r2SCAN+rVV10 run on MoSbS4 in P-1, element: Sb finished: span of antimony-121 isomer shifts δ over all sites = 0.00 mm/s, ¹²¹Sb quadrupole coupling constant = 1.70 mm/s